Simulation summary

Ca2Sc6O (space group Fm-3m) by MS0 -> near-Fermi-level density of states (DOS, window half-width ≈ 0.2 eV) 1.662 states/eV per atom
YPdP (space group No. 194) by r²SCAN (remark: doubtful) -> near-Fermi-level density of states (DOS, window half-width ≈ 0.2 eV) 0.332 states/eV per atom
L12 ZrRh3, +3.6% (111) biaxial strain, out-of-plane dimension fixed by SCAN -> near-Fermi-level density of states (DOS, window half-width ≈ 0.2 eV) 0.896 states/eV per atom, Fermi velocity averaged over the Fermi surface 4.264 10⁵ m/s, E(ε) − E(0) 62.20 meV atom⁻¹, average in-plane stress (tensile positive) 16.83 GPa
ScGe (space group Cmcm) by WC -> near-Fermi-level density of states (DOS, window half-width ≈ 0.2 eV) 0.519 states/eV per atom, Fermi velocity averaged over the Fermi surface 4.357 10⁵ m/s
Rh4NiAu (space group No. 123) by LDA -> near-Fermi-level density of states (DOS, window half-width ≈ 0.2 eV) 1.600 states/eV per atom
Ti2HfC3 (space group No. 71) by HISS -> near-Fermi-level density of states (DOS, window half-width ≈ 0.2 eV) 0.085 states/eV per atom, G_Hill 211.4 GPa, E_VRH 504.1 GPa, Hill-averaged Poisson ratio 0.193, longitudinal wave speed cL in a polycrystal 8.348 km/s, polycrystalline transverse sound velocity 5.151 km/s
Zr3Ir2AgAl3 (space group No. 189) by r²SCAN -> near-Fermi-level density of states (DOS, window half-width ≈ 0.2 eV) 0.247 states/eV per atom
NbNiSn (space group No. 216), under 3 GPa by HSE12s -> near-Fermi-level density of states (DOS, window half-width ≈ 0.2 eV) 0.706 states/eV per atom, Fermi velocity averaged over the Fermi surface 3.669 10⁵ m/s
InPbTe (space group No. 166) by HSE06 -> near-Fermi-level density of states (DOS, window half-width ≈ 0.2 eV) 0.135 states/eV per atom
Fe2Zn2Ge (space group No. 164) by r²SCAN -> near-Fermi-level density of states (DOS, window half-width ≈ 0.2 eV) 0.423 states/eV per atom, spin polarisation near the Fermi level -32.08 %, maximum atom-resolved spin moment 2.530 Bohr magnetons
CoPt2Pd (space group No. 123) by r2SCAN+SOC -> near-Fermi-level density of states (DOS, window half-width ≈ 0.2 eV) 0.863 states/eV per atom, maximum atom-resolved spin moment 2.196 Bohr magnetons, largest single-atom μ_orb (magnitude) 0.072 Bohr magnetons
Hf3VC4 (space group No. 221) by LDA -> near-Fermi-level density of states (DOS, window half-width ≈ 0.2 eV) 0.315 states/eV per atom